At the HISS level, the (010) surface of MgCdZn2Se4 in Cm (6.2 Å film) shows an E_vac − E_CBM of 3.4 eV.